Simulation summary

1. 4H-SiC, Ni<sub>Si</sub>, 4H polytype, charge -2, spin 1, on the hexagonal site of Si, about C3v symmetry, nucleus: C with 4 Si at 1.87 to 1.90 Å, 4.77 Å from the atom with the most spin, mean of 6 alike: r2SCAN on HSE06 geometries (remark: in a test radical the isotropic part was over 25% off the all-electron value) A<sub>iso</sub>(¹³C) 5.56 MHz, b(¹³C) (where A∥ = a + 2b) 0.98 MHz